When Nb6MoW3 (Amm2) is calculated with HSE06 hybrid DFT, the computed band gap is 0.00 eV. We ran DFT (PBEsol) on Be2Zn3S4Se (I-4m2) and found that its computed band gap is 2.71 eV. When Be2SeTe (I-42d) (+2.25% (100) biaxial strain) is calculated with DFT (PBEsol), the computed band gap is 1.86 eV. When Sc2ZnAl3 (Pmm2) is calculated with HSE06 hybrid DFT, the computed band gap is 0.00 eV. We ran HSE06 hybrid DFT on Sr2SH2 (P-3m1) (using the Ba2SH2 cell parameters) (remark: doubtful: two programs disagree under PBEsol) and found that its computed band gap is 2.99 eV. We ran DFT (PBEsol) on SnSi2 (I-4m2) (under biaxial strain of +2% in the (001) plane, other dimensions fixed) and found that its computed band gap is 0.18 eV. We ran DD-RSH-CAM on AuCl (Cmme) and found that its computed band gap is 3.10 eV. When NbWHfC3 (P3m1) is calculated with HISS+SOC, the computed band gap is 0.00 eV. When AlLaSn (I4/mmm) is calculated with HSE06 hybrid DFT, the computed band gap is 0.00 eV. We ran HSEsol on Ca2Cu2AsSb (Amm2) (remark: doubtful) and found that its computed band gap is 0.31 eV. We ran HSE06 hybrid DFT on CaCu2SiS4 (I-42m) (on the lattice of SrCu2SiS4) and found that its computed band gap is 2.67 eV. We ran DFT (PBEsol) on In2GaAuO6 (P-1) and found that its computed band gap is 1.30 eV.